First-principles data

With ωB97M-V/C-PCM//B3LYP-D4, we obtain for the aqueous oxidation of the Si-Si bond of SiHF-Si on an edge of a ten-atom cage cut from silicon and capped with H, as on a (100) face (a cluster model of silicon) by peracetic acid (3 further explicit waters, etchant at 1 mol/L, multistep oxidation) (remark: this method missed its lab check; in ωB97M-V/SMD it lies below a neighboring minimum, so is no barrier from that side) a Gibbs energy of the first transition state relative to the separated reactants (Si-O forms and H transfer, 25 °C) of 43.7 kJ/mol.
With DFT-PBEsol, we obtain for scandium-doped wurtzite GaN (16.7% of cation sites) ((0001) film at +2% biaxial strain, one quasi-random Ga40Sc8N48 cell) (remark: not checked against measurements) a static permittivity perpendicular to c (at fixed strain) of 11.28 and a static permittivity along c (at fixed strain) of 13.24.
Calculations on As substituting for Si at the Σ13 (510)[001] symmetric tilt grain boundary in diamond-cubic Si (substituting on the most open Si site, charge +1, one solute atom per 1.51 nm²) with DFT (r2SCAN) (remark: not checked against measurements; no finite-size charge correction) yield a segregation energy from a substitutional site in bulk Si (negative if bound) of 0.02 eV.
Calculations on the reaction P-O + H2O → P-OH + H-O of one molecule with one P-O bond in Si32P4O74 supercell representing PSG with Si/P = 8 (mean over 3 typical bonds) with r2SCAN on r2SCAN+rVV10 geometries (remark: the same calculation in r2SCAN+rVV10 missed its lab check on reaction energies; the glass is a bond-switching model) yield a reaction energy (from the free gas and the empty glass, negative if favourable) of 0.29 eV.
Calculations on a surface Ru atom (bonded to H, 6 Al and 4 Ru, and to C of the adsorbate; 0.1 Å above the adsorbate-free surface's top heavy atom; one of 2 alike) beside intact adsorbed Sn(NMe2)4 on clean (110)-oriented RuAl surface (coverage 1.00 per nm²) with r2SCAN+rVV10 (remark: partly dissociated, with a bond stretched by over 18%; at best metastable, as a reacted form is lower) yield a bond length Ru-H of 1.92 Å, a shortest bond length Ru-Al of 2.55 Å, a longest bond length Ru-Al of 2.63 Å, a shortest bond length Ru-Ru of 2.89 Å, a longest bond length Ru-Ru of 3.02 Å and a bond length Ru-C (to the adsorbate) of 2.51 Å.
Calculations on wurtzite AlN with Lu on 8.33% of the cation sites (stress-free, one quasi-random Al44Lu4N48 cell, single domain) with DFT (r2SCAN) (remark: not checked against measurements) yield an elastic constant C11 of 367 GPa, an elastic constant C12 of 139 GPa, an elastic constant C13 of 115 GPa, an elastic constant C33 of 330 GPa and an elastic constant C44 of 113 GPa.
With PBE0-D4//rev-vdW-DF2, we obtain for solid Ti(C8H11)2Cl2 (C8H11 has SMILES Cc1c[c-](C)cc1C) (molecular crystal, space group C2/c, 2 formula units per primitive cell) (remark: the same calculation in rev-vdW-DF2 missed its lab check on differences between like compounds) a static sublimation energy (no vibrations) of 117.1 kJ/mol, a sublimation enthalpy at 298 K (estimated as the static energy minus 2RT) of 112.1 kJ/mol and a D4 dispersion part of the static sublimation energy of 119.6 kJ/mol.
With DFT (r2SCAN), we obtain for the γ-line for a rigid shift of 1/2[11-1] on the (112) plane of cubic W in Im-3m a slip vector length of 2.744 Å.
With r2SCAN+rVV10, we obtain for the reaction Si-Si + NH3 → Si-NH2 + H-Si of one molecule with one Si-Si bond in amorphous Si:H at 10 at.% H concentration (cell composition H12Si108) (at one 2.36 Å bond picked as typical, with the attacked Si bonded to 4 Si, and the leaving Si to 4 Si at angles of 88°, 102° and 111° to the bond) (remark: a learned potential made the glass; other bonds change too; some cells of the glass have a lower form) a zero-point correction to the energy of the molecule beside the bond before it reacts (relative to the free gas and the empty glass) of 0.13 eV.
With harmonic transition-state theory on optB88-vdW//rev-vdW-DF2, we obtain for the elementary step *Ru(tmm)(CO) → *Ru(CO) + *tmm over Ru(10-11) (tmm: trimethylenemethane) (remark: the same calculation in rev-vdW-DF2 missed its lab check on barriers; no saddle was found on the path) a log10 of the forward rate constant in s⁻¹ (200 °C) of 6.8, a log10 of the forward rate constant in s⁻¹ (300 °C) of 8.1, a log10 of the forward rate constant in s⁻¹ (400 °C) of 9.0 and a log10 of the backward rate constant in s⁻¹ (300 °C, per site at unit coverages) of 7.2.
With r2SCAN + Boltzmann transport with a constant relaxation time, we obtain for antifluorite Rh2P (r2SCAN structure) (remark: this method missed its lab check on Hall coefficients for a constant mean free path) an ordinary weak-field Hall coefficient at 295 K (negative if electron-like) of 1.90 ×10⁻¹⁰ m³/C.
With transition-state theory on r2SCAN+rVV10, we obtain for the reaction O-H* + HfCl4 → O-HfCl3* + HCl (first ligand exchange) on hydroxylated β-Ga2O3(010) with 5.8 terminal and 5.8 bridging OH/nm² (1.37 nm² cell) (remark: this method missed its lab check on barriers; a higher saddle may lie on the way; the products lie above the transition state) a log10 of the rate constant of crossing the barrier in s⁻¹ (from the adsorbed state, 100 °C) of -6.9, a log10 of the rate constant of crossing the barrier in s⁻¹ (from the adsorbed state, 200 °C) of -2.6, a log10 of the rate constant of crossing the barrier in s⁻¹ (from the adsorbed state, 300 °C) of 0.2 and a log10 of the rate constant of crossing the barrier in s⁻¹ (from the adsorbed state, 400 °C) of 2.2.
With scalar-relativistic r2SCAN, we obtain for an isolated pair of neutral Cu and I atoms (lowest electronic state found, the interaction energy over the bare nuclei's repulsion) (remark: not checked against measurements) a screening function (2.2 Å apart) of -0.000304.
With rev-vdW-DF2, we obtain for Cu(111): AlH2(acac)* -> AlH2* + acac* (acac: acetylacetonate) (remark: this method puts whole depositions too far uphill) a reaction energy (each species adsorbed separately) of 1.94 eV.
With B2GP-PLYP-D3(BJ)//ωB97X-D3(BJ), we obtain for the gas-phase dissociative electron attachment e⁻ + iPrNH2 → CH3CHNH2⁻ + CH3 (parent molecule: isopropylamine) (remark: not checked against measurements) a thermochemical threshold energy at 0 K of 3.93 eV.
With HSE06 ΔSCF on r2SCAN geometries, we obtain for an In atom (neighbours O at 2.05, 2.09, 2.36 and 2.43 Å; H at 1.69 Å; nearest metal Ga at 3.12 Å; 1.69 Å from the defect) at an O vacancy holding two H (charge 0; as two H on metals; the missing O was bonded to 2 In and 1 Ga; nearest metals In at 2.0 Å, Ga at 2.0 Å, In at 2.9 Å, Ga at 3.6 Å and Ga at 3.9 Å) in amorphous InGaZnO4 (remark: not checked against measurements; a learned potential made the glass; includes a lasting rearrangement of the glass) a core-level In 3d binding-energy shift (relative to its element's mean in the defect-free film) of -0.30 eV.
Calculations on the gas-phase oxidative addition Ru(chd)(CO)2 + NH3 → RuH(NH2)(chd)(CO)2 (chd: 1,3-cyclohexadiene) with PBE0-D3(BJ)//ωB97X-D3(BJ) (remark: the same calculation in ωB97M-V missed its lab check on activation energies; part of the path wasn't followed, so the barrier may be higher) yield an activation enthalpy at 298 K (from separated reactants, singlet path) of 96.4 kJ/mol.
With hybrid DFT (HSE06), we obtain for Cr_{i} in C-type Sc2O3 (remark: a lower state may be missing; this method missed its lab check on levels) a zero phonon line (hole capture at charge +2) of 3.33 eV, a relaxation energy (hole capture at charge +2) of 1.06 eV, a mean phonon energy (hole capture at charge +2) of 70 meV, a lower bound on the Huang Rhys factor (hole capture at charge +2) of 15.1, a classical barrier to nonradiative capture (hole capture at charge +2) of 1.23 eV and an emission peak if radiative (hole capture at charge +2) of 2.27 eV.
Calculations on Sr_{In} in bixbyite In2O3 (S6-symmetric In site, charge -1, no free-carrier scattering, 1e20 defects/cm³) with r2SCAN + T-matrix and Boltzmann transport (remark: this method missed its lab check on dopants that give free carriers; the defect's scattering is probably a little low) yield a mean phonon-defect scattering rate (0.5 THz) of 0.011 ns⁻¹, a mean phonon-defect scattering rate (1 THz) of 0.16 ns⁻¹, a mean phonon-defect scattering rate (1.5 THz) of 2.3 ns⁻¹, a mean phonon-defect scattering rate (2 THz) of 62 ns⁻¹, a mean phonon-defect scattering rate (3 THz) of 34 ns⁻¹ and a mean phonon-defect scattering rate (4 THz) of 18 ns⁻¹.
With HSE06 on r2SCAN+rVV10 geometries, we obtain for HfO2 in the orthorhombic Pbcn structure with 18.8% Sb on the cation sublattice and 4.69% charge-compensating vacancies on the O sublattice (stress-free, one quasi-random Hf26Sb6O61 cell) (remark: not checked against measurements) a calculated band gap (counting any defect levels) of 3.45 eV.
With ωB97X-D3(BJ), we obtain for gaseous Y(SH) (name: (sulfanyl)yttrium) a harmonic wavenumber (mode 1 of 3 in ascending order) of 347 cm-1, a harmonic wavenumber (mode 2 of 3 in ascending order) of 434 cm-1 and a harmonic wavenumber (mode 3 of 3 in ascending order) of 2681 cm-1.
Calculations on the gas-phase reaction ZrCpI3 → ZrCpI2 + I with CCSD(T)//PBE0-D3(BJ) (remark: not checked against measurements) yield a bond dissociation enthalpy at 298 K of 315.8 kJ/mol.
With hybrid DFT (HSE06), we obtain for orthorhombic AlPtY in Pnma (r2SCAN structure, axes b < a < c) a mean Fermi velocity of 5.85 ×10⁵ m/s.
Calculations on the gas-phase dissociative electron attachment e⁻ + IrCp(CO)(NCMe) → Ir(CO)(NCMe) + Cp⁻ (NCMe: acetonitrile) with B2GP-PLYP-D3(BJ)//ωB97X-D3(BJ) (remark: not checked against measurements) yield a thermochemical threshold energy at 0 K of 1.50 eV.